According to r2SCAN+rVV10, the (001) surface of K3Hg8In3 (Immm) has a work function of 2.96 eV.
At the RPBE level, the (-121) surface of LiNi4Cu7 (P-1) (no spin) shows a work function of 4.52 eV.
At the r²SCAN level, the (010) surface of Ti6Ge5 (Ibam) shows a work function of 4.45 eV.
According to r²SCAN, the (103) surface of PrGa2Al2 intermetallic (I4/mmm, no. 139) has a work function of 4.02 eV.
According to r2SCAN+rVV10, the (0001) surface of scandium carbide Sc8C5 (R-3m, no. 166) has a work function of 4.22 eV.
According to r²SCAN, the (321) surface of HoTl intermetallic (Pm-3m, no. 221) has a work function of 3.54 eV.
According to r2SCAN+rVV10, the (211) surface of Ce5Sn3 (I4/mcm) has a work function of 2.71 eV.
At the r2SCAN+rVV10 level, the (001) surface of titanium tantalum selenide TiTaSe (P4/nmm, no. 129) shows a work function of 4.06 eV.
At the optB86b-vdW level, the (001) surface of titanium tantalum selenide TiTaSe4 (P2/m, no. 10) shows a work function of 5.13 eV.
According to r²SCAN, the (101) surface of titanium diantimonide (I4/mcm, no. 140) has a work function of 4.31 eV.
According to r²SCAN, the (312) surface of vanadium nickel silicide V6NiSi (Pm-3, no. 200) has a work function of 4.00 eV.
At the r²SCAN level, the (110) surface of Ta2W (I4/mmm) shows a work function of 4.82 eV.
According to PBEsol, the (211) surface of B27 titanium monosilicide has a work function of 4.12 eV.
At the r2SCAN+rVV10 level, the (331) surface of fluorite-type cobalt disilicide (non-spin-polarized) shows a work function of 5.02 eV. In experiments on CoSi2 (Fm-3m), the work function is 4.55 eV (polycrystal).
According to r²SCAN, the (111) surface of manganese iron boride MnFeB (Fmmm, no. 69) has a work function of 4.01 eV.
At the r²SCAN level, the (21-30) surface of zirconium titanium nitride Zr5TiN6 (P63/mcm, no. 193) shows a work function of 3.04 eV.